{"formula": "InGaZnO4 (amorphous, low density, 4.75 g/cm³)", "case": "O atom (bonded to 1 In, 1 Ga and 1 Zn; 3.82 Å from the defect) at interstitial H (charge -1; as H on metal; nearest metals In at 1.8 Å, Ga at 2.8 Å, In at 3.1 Å, In at 3.1 Å and Zn at 3.2 Å)", "xc": "DFT-r2SCAN", "remark": "not checked against measurements; a learned potential made the glass; usually not the lowest form at this charge; without the cell's charged background, about 0.2 eV higher per unit of positive charge; with the core hole its sign may differ", "initial-state O 1s binding-energy shift (relative to its element's mean in the defect-free film) [eV]": -0.01, "initial-state O 1s binding-energy shift (relative to the same atom without the defect) [eV]": -0.03}